Experimentally, Bi2GeTe4 (trigonal, R-3m) has a band gap of 0.19 eV. vdW-DF-C09 predicts that Bi2GeTe4 [R3m, no. 160] has a calculated lowest direct band-gap energy E_dir of 0.362 eV.
DFT-PBEsol predicts that neutral V_{Si} in LaMnSi [P4/nmm, no. 129] (24-atom cell, from the pure elements) has a defect formation energy of 3.5 eV.